Task: estimate the PBEsol+DMFT result for MnS₂O₆F₂ (P3̄, trigonal).
Answer: maximum PM-phase persistent d-shell moment 4.861 μ_B and largest instantaneous d-shell magnetic moment 4.875 μ_B

Task: estimate the PBEsol+DMFT result for a Ti dopant on a La site (Ti_La) in Ba₂LaRuO₆ (R3̄, rhombohedral) (1 in 4) (remark: not the ground state).
Answer: maximum PM-phase persistent d-shell moment 2.380 μ_B and largest instantaneous d-shell magnetic moment 2.696 μ_B

Task: estimate the PBEsol+DMFT result for MnMoP2 (P63/mmc).
Answer: maximum PM-phase persistent d-shell moment 1.265 μ_B, largest instantaneous d-shell magnetic moment 2.222 μ_B and QP mass enhancement 2.892

Task: estimate the PBEsol+DMFT result for La2ZnCrO6 (R-3).
Answer: maximum PM-phase persistent d-shell moment 1.954 μ_B and largest instantaneous d-shell magnetic moment 2.296 μ_B

Task: estimate the PBEsol+DMFT result for Sr₃ScCrO₆ (R3̄c, rhombohedral) (remark: not the ground state).
Answer: maximum PM-phase persistent d-shell moment 2.882 μ_B and largest instantaneous d-shell magnetic moment 3.038 μ_B

Q: What does PBEsol+DMFT give for Ca4Mn5CuNi2As8 (Fmm2)?
A: The maximum PM-phase persistent d-shell moment is 3.614 μ_B and the largest instantaneous d-shell magnetic moment is 3.736 μ_B.

Q: What does PBEsol+DMFT give for RhNi₂Te₆ (P3̄1m, trigonal)?
A: The maximum PM-phase persistent d-shell moment is 0.053 μ_B, the largest instantaneous d-shell magnetic moment is 1.141 μ_B and the QP mass enhancement is 1.086.

Task: estimate the PBEsol+DMFT result for MnPtPdNi₅ (P4/mmm, tetragonal).
Answer: maximum PM-phase persistent d-shell moment 3.699 μ_B and largest instantaneous d-shell magnetic moment 3.836 μ_B

Q: What does PBEsol+DMFT give for the (110) surface of MnPd2In (Fm-3m) (6.7 Å film)?
A: The maximum PM-phase persistent d-shell moment is 4.094 μ_B and the largest instantaneous d-shell magnetic moment is 4.169 μ_B.

Q: What does PBEsol+DMFT give for a neutral O vacancy (V_O) (site 1 of 2) in Sr₂Ti₂O₅ (P4/mmm, tetragonal) (36-atom cell)?
A: The maximum PM-phase persistent d-shell moment is 0.227 μ_B and the largest instantaneous d-shell magnetic moment is 1.362 μ_B.

Task: estimate the PBEsol+DMFT result for Pd substituting for Si in FeSi-type RuSi (P213) (12.5% Pd).
Answer: maximum PM-phase persistent d-shell moment 0.134 μ_B and largest instantaneous d-shell magnetic moment 1.472 μ_B

Task: estimate the PBEsol+DMFT result for Co₂Ni₃Cu(0001) (P3̄m1, trigonal) (12.1 Å film).
Answer: maximum PM-phase persistent d-shell moment 1.139 μ_B, largest instantaneous d-shell magnetic moment 1.690 μ_B and QP mass enhancement 2.825

Task: estimate the PBEsol+DMFT result for a Fe dopant on a Ni site (Fe_Ni) (6-fold site) in MnNi₅Se₈ (I4̄m2, tetragonal) (1 in 10).
Answer: maximum PM-phase persistent d-shell moment 3.086 μ_B and largest instantaneous d-shell magnetic moment 3.406 μ_B

Q: What does PBEsol+DMFT give for an Al dopant on a Si site (Al_Si) in Fe₅B₂Si (Fmmm, orthorhombic) (1 in 4)?
A: The maximum PM-phase persistent d-shell moment is 0.893 μ_B and the largest instantaneous d-shell magnetic moment is 1.913 μ_B.

Task: estimate the PBEsol+DMFT result for Fe₆InGe (P4/mmm, tetragonal).
Answer: maximum PM-phase persistent d-shell moment 2.099 μ_B and largest instantaneous d-shell magnetic moment 2.479 μ_B

Task: estimate the PBEsol+DMFT result for CoFe₂Se₄(010) (C2/m, monoclinic) (6.9 Å film).
Answer: maximum PM-phase persistent d-shell moment 1.620 μ_B, largest instantaneous d-shell magnetic moment 2.258 μ_B and QP mass enhancement 2.466

Task: estimate the PBEsol+DMFT result for Pt substituting for Rh in Mg2NbRh4In (P4/mmm) (1 in 16).
Answer: maximum PM-phase persistent d-shell moment 0.079 μ_B and largest instantaneous d-shell magnetic moment 1.696 μ_B

Task: estimate the PBEsol+DMFT result for Ta₆Nb (R3̄, rhombohedral).
Answer: maximum PM-phase persistent d-shell moment 0.141 μ_B, largest instantaneous d-shell magnetic moment 1.734 μ_B and QP mass enhancement 1.017

Task: estimate the PBEsol+DMFT result for Zr₄FeCu₃ (P4/mmm, tetragonal).
Answer: maximum PM-phase persistent d-shell moment 0.689 μ_B and largest instantaneous d-shell magnetic moment 1.830 μ_B

Task: estimate the PBEsol+DMFT result for RuIr₂Co (I4̄m2, tetragonal).
Answer: maximum PM-phase persistent d-shell moment 0.399 μ_B and largest instantaneous d-shell magnetic moment 1.560 μ_B

Q: What does PBEsol+DMFT give for MoCo₄ (C2/m, monoclinic)?
A: The maximum PM-phase persistent d-shell moment is 0.474 μ_B, the largest instantaneous d-shell magnetic moment is 1.778 μ_B and the QP mass enhancement is 1.765.

Q: What does PBEsol+DMFT give for ZrVGe (I4/mmm)?
A: The maximum PM-phase persistent d-shell moment is 0.247 μ_B, the largest instantaneous d-shell magnetic moment is 1.881 μ_B and the QP mass enhancement is 1.231.

Q: What does PBEsol+DMFT give for Zr₄AlFe₁₅Au₄ (R3m, rhombohedral)?
A: The maximum PM-phase persistent d-shell moment is 1.695 μ_B and the largest instantaneous d-shell magnetic moment is 2.317 μ_B.

Q: What does PBEsol+DMFT give for Co₃Al(110) (Fm3̄m, cubic) (5.9 Å film)?
A: The maximum PM-phase persistent d-shell moment is 1.413 μ_B, the largest instantaneous d-shell magnetic moment is 1.786 μ_B and the QP mass enhancement is 3.540.

Q: What does PBEsol+DMFT give for Ti₃VS₈ (Immm, orthorhombic)?
A: The maximum PM-phase persistent d-shell moment is 0.833 μ_B, the largest instantaneous d-shell magnetic moment is 1.921 μ_B and the QP mass enhancement is 1.528.

Q: What does PBEsol+DMFT give for ZrCoGe (Pnma, orthorhombic)?
A: The maximum PM-phase persistent d-shell moment is 0.215 μ_B, the largest instantaneous d-shell magnetic moment is 1.434 μ_B and the QP mass enhancement is 1.290.

Q: What does PBEsol+DMFT give for a Pt dopant on a Pd site (Pt_Pd) in ZrPd₂O₆ (P3̄1m, trigonal) (1 in 6)?
A: The maximum PM-phase persistent d-shell moment is 0.042 μ_B and the largest instantaneous d-shell magnetic moment is 1.101 μ_B.

Task: estimate the PBEsol+DMFT result for ZrPdAg (I4mm, tetragonal).
Answer: maximum PM-phase persistent d-shell moment 0.000 μ_B, largest instantaneous d-shell magnetic moment 0.777 μ_B and QP mass enhancement 1.005

Task: estimate the PBEsol+DMFT result for TiP2S6 (R3).
Answer: maximum PM-phase persistent d-shell moment 0.000 μ_B and largest instantaneous d-shell magnetic moment 1.439 μ_B

Q: What does PBEsol+DMFT give for an Au dopant on a Cu site (Au_Cu) in CoNi₂Cu (P4/mmm, tetragonal) (1 in 8)?
A: The maximum PM-phase persistent d-shell moment is 1.127 μ_B and the largest instantaneous d-shell magnetic moment is 1.693 μ_B.

Q: What does PBEsol+DMFT give for Fe₂Ga₃ (P3̄m1, trigonal)?
A: The maximum PM-phase persistent d-shell moment is 1.364 μ_B, the largest instantaneous d-shell magnetic moment is 2.095 μ_B and the QP mass enhancement is 3.274.

Q: What does PBEsol+DMFT give for V₆WO₁₂ (R3̄, rhombohedral)?
A: The maximum PM-phase persistent d-shell moment is 1.941 μ_B and the largest instantaneous d-shell magnetic moment is 2.151 μ_B.